Simulation summary

MgZn2Al2 in #139, (100) surface plane, d_slab = 9.7 Å by HSE (remark: doubtful) → density of states within about 0.2 eV of the Fermi energy 0.315 states/eV per atom
Sc2RuNi in #225, (110) surface plane, d_slab = 8.9 Å by rev-vdW-DF2 → density of states within about 0.2 eV of the Fermi energy 0.704 states/eV per atom